DFT results

Q: What does r²SCANh give for NaLi2H3 (P-3m1)?
A: The computed band gap is 5.1 eV.

Task: estimate the r²SCAN result for LiHg4 (Im-3m).
Answer: computed band gap 0.0 eV

Q: What does HSE give for Rb2SiAs2 (Ibam)?
A: The computed band gap is 1.7 eV.

Task: estimate the r²SCAN result for Ag2In (Cmcm).
Answer: computed band gap 0.0 eV